Calculated properties

Within LAK on r2SCAN geometries, an In atom (bonded to 4 O; 2.48 Å from the defect) at interstitial H (charge +1; as a hydroxyl; nearest metals Zn at 2.4 Å, In at 2.5 Å, In at 2.7 Å, In at 2.7 Å and Zn at 3.6 Å) in low-density amorphous InGaZnO4 (5.24 g/cm³) (remark: such values missed their lab check, which had only other elements; a learned potential made the glass) is found to have a ¹¹⁵In quadrupole coupling C_Q (eQV_zz/h) of 284 MHz.